Computed values

## Ir1 Nb5 (Cmmm, No. 65)
the Boltzmann equation for a metal (r²SCAN, scaled by Ziman's formula, with PBEsol's spin-orbit correction) results
phonon-limited resistivity at 77 K from the Ziman formula (r2SCAN, including any spin-orbit correction): 1.36 μΩ cm

## N2 Nb1 Zr1 (P4/mmm, No. 123)
DFT (r2SCAN) results
width of the photon-energy range with indefinite permittivity: 0.00 eV
CIE 1976 a,b chroma: 13
L* value: 93
a* (redness/greenness): -2
b* component in CIE L*a*b* color space: 13
minimum plasma energy over polarizations: 8.86 eV

## Sr7Bi3O2 (I4/mmm)
DFT (r2SCAN) results
crystallographic density Dx: 5.82 g/cc
energy above the convex hull of competing phases: 59 meV per atom
atomization energy per atom: 3.78 eV atom⁻¹
total DOS at the Fermi energy: 0.34 per eV per atom

## Al3 In1 Te4 (Cm, No. 8)
HSEsol results
volume per atom: 33.2 Å^3/atom

## Ba1 O4 Sn3 (P-62c, No. 190)
r²SCAN+rVV10 results
shear modulus: 25 GPa
Young's modulus E: 64 GPa

## Cd2 Mg1 Se3 (Imm2, No. 44)
r²SCAN+rVV10 results
crystallographic density Dx: 4.88 g/cc
energy above the convex hull of competing phases: 8 meV per atom
atomization energy per atom: 3.06 eV atom⁻¹

## Ca1 Ga3 O7 Sm1 (Cmm2, No. 35)
hybrid DFT (HSE06) results
remark: 4f levels left out
calculated Eg (direct): 4.95 eV

## Hf1 N2 Y1 (R-3m, No. 166)
DFT (r2SCAN) results
shear modulus: 164 GPa
Young's modulus E: 396 GPa

## La4Cu2O (I4/mmm), (101) surface
DFT (r2SCAN) results
γ_surf: 0.87 J/m^2

## O3 Sn2 (P21/c, No. 14), (100) surface plane
DFT (r2SCAN) results
γ_surf: 0.08 J/m^2

## MgGeAs2 (I-42d)
first-order quasi-harmonic phonons in HSE06 (with r²SCAN's k-mesh correction) results
HSE06 equilibrium volume at 300 K with phonon contributions: 24.84 Å^3/atom
degree of cancellation of the positive part of the thermal expansion by negative-γ phonon modes at 300 K with the HSE06 hybrid functional: 26 %

## O8 Si1 Ti3 (I-42m, No. 121)
DD-r²SCANH results
calculated electronic band gap: 4.23 eV

## chalcopyrite-ordered Ga2SbAs
hybrid DFT (HSE06) results
calculated electronic band gap: 1.07 eV
observed: GaAs0.5Sb0.5 (alloy, F-43m): band gap = 0.81 eV

## CaCu2S2 (P-3m1)
strained cells' stresses (r²SCAN+rVV10) results
P-wave modulus (AMSET input): 138 GPa

## Nb4 Ta4 W1 (I4/mmm, No. 139)
DFT (r2SCAN) results
shear modulus: 56 GPa
Young's modulus E: 152 GPa

## Ga1 O3 Si1 (I41/a, No. 88)
DFT (r2SCAN) results
volume per atom: 15.8 Å^3/atom

## CaSbO3 (R3)
DFT (r2SCAN) results
volume per atom: 13.9 Å^3/atom

## B4 Nb1 Ti1 (P6/mmm, No. 191)
DFT (r2SCAN) results
magnetization M: 0.00 μB/atom

## Al3 Fe1 Ho2 (R-3m, No. 166)
r²SCAN+rVV10, for the best-conducting or the mean polarisation results
lowest plasmon energy (best-conducting or mean polarization): 15.08 eV

## Br1 Mo3 S3 (R-3, No. 148)
r²SCAN+rVV10 results
plasma frequency ωp along a: 1.68 eV
b-axis plasma energy ħω_p: 1.68 eV
ħω_p,c: 1.46 eV
largest principal value of the plasma frequency tensor: 1.68 eV

## Ga2 Pt5 Zn1 (Cmmm, No. 65)
DFT (r2SCAN) results
E_form: -0.59 eV atom⁻¹

## Ir3 Zn5 (Amm2, No. 38)
DFT (r2SCAN) results
magnetization M: 0.00 μB/atom

## Bi3 Sc4 Se1 (R-3m, No. 166), spin-orbit: if heavy
the Boltzmann equation for a metal (r²SCAN, scaled by Ziman's formula, with PBEsol's spin-orbit correction) results
phonon-limited resistivity at 77 K from the Ziman formula (r2SCAN, including any spin-orbit correction): 10.13 μΩ cm

## Cd2SiO4 (Imma)
DFT (r2SCAN) results
E_form: -2.00 eV atom⁻¹

## Dy2 O12 Se3 (Pbcn, No. 60)
hybrid DFT (HSE06) results
remark: 4f levels left out
calculated Eg (direct): 6.37 eV
calculated band gap including spin-orbit coupling: 6.36 eV

## B4 Ni1 Y1 (I4/mmm, No. 139)
DFT (r2SCAN) results
plasma frequency anisotropy ωp,mid/ωp,max along the principal axes: 0.97
α_sol (flat surface): 49 %
daylight transmittance at a film thickness of 10 nm: 31 %
localized surface plasmon resonance quality factor −ε1/ε2 at 633 nm: 0.00
optical reflectivity at a wavelength of 633 nm: 50 %
absolute reflectance anisotropy between polarizations at 633 nm: 8 points

## Ba1 Ca1 F4 (Cmc21, No. 36)
r²SCAN, of the electrons alone, at long wavelengths results
linear birefringence: 0.025
refractive index: 1.485

## Pd4 Th1 (Imma, No. 74)
DFT (r2SCAN) results
E_form: -0.81 eV atom⁻¹

## Al4 As5 In1 (Imm2, No. 44)
Boltzmann equation in r²SCAN+rVV10 results
relative coherence contribution to the lattice thermal conductivity at 300 K (BTE, r2SCAN): 0.66 %
lattice thermal conductivity anisotropy ratio κ_max/κ_min at 300 K (BTE, r2SCAN): 1.76
lattice thermal conductivity along the least conductive direction at 300 K (BTE, r2SCAN): 18.81 W/m·K
mean fractional phonon linewidth at T = 300 K from r²SCAN Boltzmann transport calculations: 0.35 %
average lattice thermal conductivity at 300 K (r2SCAN+rVV10): 25.5 W/m·K

## Au2 Sc1 (Imma, No. 74)
DFT (r2SCAN) results
crystallographic density Dx: 12.36 g/cc
energy above the convex hull of competing phases: 199 meV per atom
atomization energy per atom: 4.27 eV atom⁻¹
total DOS at the Fermi energy: 0.41 per eV per atom

## perovskite LuGaO3 (Pnma)
r²SCANh results
volume per atom: 10.6 Å^3/atom

## Al5 La3 O12 (Ia-3d, No. 230)
DFT (r2SCAN) results
volume per atom: 11.9 Å^3/atom